Calculated properties

MgRhCu2 (P4/mmm, no. 123), neutral missing magnesium atom, 32-atom cell, chemical potentials of the pure elements / optPBE-vdW (remark: doubtful: it includes the strain energy of another functional's geometry) / defect formation energy: 2.35 eV
ordered MoRh6Sn0.5Ge0.5 (I4/mmm, no. 139) / optB86b-vdW (remark: doubtful: it includes the strain energy of another functional's geometry) / ΔE_mix vs. P4/mmm MoRh6Sn and P4/mmm MoRh6Ge: 5.400 meV per atom
Hf2Bi3Sb3 (Cm, no. 8) / PET-OMat-S (machine-learned potential) / E_f: -0.12 eV atom⁻¹
CsPdO6I (P312), (11-20) surface, 7.7 Å film / DFT (r2SCAN) / surface energy σ: 1.06 J/m²
K2LiInAs2 (Cmce, no. 64), (110) surface plane, 9.9 Å thick film / TM / ionization potential: 3.53 eV
SrGe2I3Br3 (Cm, no. 8) / DFT (LDA) / theoretical energy band gap: 2.24 eV
MoCoNi2 (I4/mmm, no. 139), (100) surface plane, 3.5 Å thick film / hybrid DFT (HSE06) / DOS near E_F (about ±0.2 eV): 0.723 states/eV per atom
ordered Hf0.75Zr0.25N (R3m, no. 160), neutral missing zirconium atom, 32-atom cell, chemical potentials of the pure elements / rMS-RPBEl (remark: doubtful: it includes the strain energy of another functional's geometry) / defect formation energy: 3.00 eV
Ir2O2F3 (C2/c), (001) surface, 5.4 Å film / hybrid DFT (HSE06) / ionization potential: 7.02 eV
Ta7Mo (Im-3m, no. 229), neutral missing tantalum atom (next to 8 Ta), supercell size: 32 atoms, chemical potential limit: Ta-rich / PET-OMat-S (machine-learned potential) / defect formation energy: 2.57 eV
EuMgAl3 (F222, no. 22) / optB86b-vdW+U / net magnetization: 1.41 Bohr magnetons per atom
K3NbO2S2 (Fmm2, no. 42), (110) surface plane, 17.2 Å thick film / DFT-PBEsol / theoretical lowest direct bandgap: 2.830 eV